Computed values

r2SCAN meta-GGA run on normal spinel magnesium gallate, (110) facet finished: specific surface energy = 1.7 J/m2
r2SCAN meta-GGA run on Sn3Au2PtNa3 (P-62m, hexagonal), (30-31) facet finished: specific surface energy = 0.6 J/m2
r2SCAN meta-GGA run on Sc7Pd40Sn8Si (I4/mmm), (101) surface finished: specific surface energy = 1.4 J/m2
r2SCAN meta-GGA run on ThAl8La7O24 (R32, rhombohedral), (10-10) facet finished: specific surface energy = 1.6 J/m2
r²SCAN+rVV10 run on InTlTeO6 (Cmmm, orthorhombic), (010) facet finished: specific surface energy = 1.2 J/m2
r2SCAN meta-GGA run on BaTi2O5 (barium dititanate) (C2, monoclinic), (001) facet (remark: may be polar) finished: specific surface energy = 1.5 J/m2
r2SCAN meta-GGA run on LiYTe2 (P-3m1), (0001) surface finished: specific surface energy = 0.3 J/m2
r2SCAN meta-GGA run on GaAlN2 (Pna21), (120) surface finished: specific surface energy = 2.1 J/m2
r2SCAN meta-GGA run on ThCo2PrLaSrO8 (P4mm, tetragonal), (100) facet finished: specific surface energy = 1.1 J/m2
r2SCAN meta-GGA run on HfMgS2 (P6_3/mmc, hexagonal), (0001) facet finished: specific surface energy = 1.1 J/m2
r²SCAN+rVV10 run on ordered GaSe0.5S0.5 (P6_3mc, hexagonal), (10-13) facet (remark: may be polar) finished: specific surface energy = 0.8 J/m2
r2SCAN meta-GGA run on ZnAl2SiN4 (Pmc21), (110) surface finished: specific surface energy = 2.4 J/m2
r2SCAN meta-GGA run on Cu3Ir8Ta5Ti3Si8 (Amm2, orthorhombic), (031) facet (remark: may be polar) finished: specific surface energy = 2.2 J/m2
r2SCAN meta-GGA run on EuAl3 (P63/mmc), (20-21) surface finished: specific surface energy = 1.0 J/m2
r2SCAN meta-GGA run on LaIr2B2 (Fddd), (110) surface finished: specific surface energy = 1.5 J/m2
r²SCAN+rVV10 run on SiB5CP5 (P3m1, trigonal), (11-21) facet (remark: may be polar) finished: specific surface energy = 2.5 J/m2
r2SCAN meta-GGA run on Na3Ge5SbO14 (P321, trigonal), (11-21) facet (remark: may be polar) finished: specific surface energy = 1.2 J/m2
r2SCAN meta-GGA run on ordered OsGe0.25Si0.75 (R3, rhombohedral), (01-12) facet (remark: may be polar) finished: specific surface energy = 2.2 J/m2
r²SCAN+rVV10 run on Bi2O3 (Fd-3m), (211) surface finished: specific surface energy = 0.4 J/m2
r2SCAN meta-GGA run on chalcopyrite BeGeN2, (112) facet (remark: may be polar) finished: specific surface energy = 3.2 J/m2
r²SCAN+rVV10 run on Bi3SbSe4S4 (Cm, monoclinic), (310) facet finished: specific surface energy = 0.5 J/m2
r²SCAN+rVV10 run on BaIr4As12 (Im-3), (100) surface finished: specific surface energy = 0.8 J/m2
r2SCAN meta-GGA run on SiO2 (Ibam), (001) surface finished: specific surface energy = 2.0 J/m2; vs lab value: SiO2 (amorphous): mean surface energy 0.26 J/m² (296 K, total surface energy, anhydrous, heat of solution)
r2SCAN meta-GGA run on ZrHfC (P3m1, trigonal), (01-12) facet finished: specific surface energy = 1.9 J/m2
r2SCAN meta-GGA run on Mo3TiC4 (Pm, monoclinic), (100) facet finished: specific surface energy = 2.4 J/m2
r2SCAN meta-GGA run on ZnCoB (Cmcm, orthorhombic), (010) facet finished: specific surface energy = 1.3 J/m2
r²SCAN+rVV10 run on Nb2BiS4 (Imm2, orthorhombic), (010) facet finished: specific surface energy = 0.5 J/m2
r²SCAN+rVV10 run on As4S4 (C2/c), (10-2) surface finished: specific surface energy = 0.2 J/m2
r²SCAN+rVV10 run on In3SbSe3 (Pm, monoclinic), (111) facet finished: specific surface energy = 0.3 J/m2
r2SCAN meta-GGA run on Sc2Rh3Al9 (C2/c), (11-1) surface finished: specific surface energy = 1.9 J/m2
r2SCAN meta-GGA run on AlTcTi2 (Pmma, orthorhombic), (001) facet finished: specific surface energy = 1.9 J/m2
r2SCAN meta-GGA run on Sn3Ni4Zr3 (I-4m2, tetragonal), (103) facet, no spin finished: specific surface energy = 1.8 J/m2